| Crystal | Symmetry | Functional | Remark | top zone-centre optical mode [1/cm] |
|---|---|---|---|---|
| Co₂Pt₃ | #139 | MEAM (force field) | without LO-TO splitting | 214 |